Simulation summary

[r²SCAN+rVV10] anatase polymorph of TiO₂ with 1 Sc and 1 Sb incorporated substitutionally at Ti sites for every 8 formula units, lowest arrangement found, stress-free, space group Cm (remark: not checked against measurements): avg. bond distance for Ti = 1.948 Å, shortest Ti–X bond (X = any bonded atom) = 1.895 Å, ECoN(Ti) = 5.9, maximum atomic displacement of Ti relative to its ideal position = 0.09 Å, avg. bond distance for Sc = 2.065 Å, shortest Sc–X bond (X = any bonded atom) = 2.026 Å
[ωB97M-V//PBE0-D3(BJ)] gaseous NiHI: ground-state spin multiplicity (2S+1) = 3
[transition-state theory on HSE06-D3(BJ)//r²SCAN+rVV10] a-SiO₂ with a surface OH coverage of 4.1 per nm², reaction WF6 → WF5* + F* at a full inhibitor layer of bis(dimethylamino)dimethylsilane (bound by SiMe2(NMe2)2 + H* → SiC4H12N* + C2H7N; 2.1 per nm²), less one molecule per cell,, 1.45 nm² cell, gas at 10 Pa (remark: not checked against measurements; a product has no bond to the surface, and might desorb; one patch of a glass that a learned potential made; the reference layer relaxed to a lower form; the slab has a lower form; with estimated vibrations): log10(r_net / s⁻¹) per site at 250 °C, competing reactions neglected = -14.7, log10(r_net / s⁻¹) per site at 400 °C, competing reactions neglected = -11.7, log10(r_net / s⁻¹) per site at 550 °C, competing reactions neglected = -9.7
[harmonic transition-state theory on rev-vdW-DF2] the reaction SiBr2N(CH3)2* → N(CH3)2* + SiBr2* on Si-terminated tetragonal MoSi2(112) (remark: this method missed its lab check on barriers): log10 of the forward rate constant in s⁻¹ at 200 °C = 10.4, log10 of the forward rate constant in s⁻¹ at 300 °C = 10.9, log10 of the forward rate constant in s⁻¹ at 400 °C = 11.3, log10 of the reverse rate constant in s⁻¹ at 300 °C, per site at unit coverages = 10.4
[r²SCAN-D4//ωB97X-D3(BJ)] gas-phase dissociation SnMe(NH2) → SnMe + NH2 (remark: not checked against measurements): bond dissociation energy (BDE) at 0 K = 3.12 eV
[r²SCAN+rVV10] H/RuAl(110) with 16.0 H atoms nm⁻² adsorbed on the originally clean surface, removal of one surface atom as RuH(g), 1.00 nm² cell (remark: not checked against measurements; an upper bound; r2SCAN+rVV10's magnetism here may be an artefact): removal energy at the easiest site found, with any ligands taken from the surface = 6.97 eV
[r²SCAN + T-matrix and Boltzmann transport] zinc-blende gallium(III) antimonide, substitutional Ge impurity at the Ga site (Ge(Ga)), charge +1, no free-carrier scattering, 1e20 defects/cm³ (remark: this method missed its lab check on dopants that give free carriers; the defect's scattering is probably a little low; the change in the bonds probably reaches beyond the atoms calculated): ⟨τ_ph-def⁻¹⟩ at 0.5 THz (IFC perturbation only) = 0.0026 ns⁻¹, ⟨τ_ph-def⁻¹⟩ at 1 THz (IFC perturbation only) = 0.052 ns⁻¹, ⟨τ_ph-def⁻¹⟩ at 1.5 THz (IFC perturbation only) = 2.2 ns⁻¹, ⟨τ_ph-def⁻¹⟩ at 2 THz (IFC perturbation only) = 6.9 ns⁻¹, ⟨τ_ph-def⁻¹⟩ at 3 THz (IFC perturbation only) = 0.58 ns⁻¹
[PBEsol] Ta segregated to the coincidence interface between Mo(110) and TiN(001), one solute atom per 0.84 nm², matched at 12:10 surface cells, rotated by 26.2°, TiN strained by -1.9% and -4.1% (remark: not checked against measurements; an idealized interface, with no sites tried inside the TiN): E_seg,min (from a bulk Mo substitutional site, negative if bound) = -0.09 eV